First-principles data

[DD-RSH-CAM] α-NbO₂ (space group I4₁/a), interstitial sodium atom: distance from the Na atom to its nearest neighbour, O (charge +1) = 2.01 Å, distance from the Na atom to its nearest neighbour, O (charge 0) = 2.01 Å